{"compound": "glassy Ge11Te10Se79", "method": "r2SCAN meta-GGA", "remark": "a learned potential made the glass", "εs": 10.8}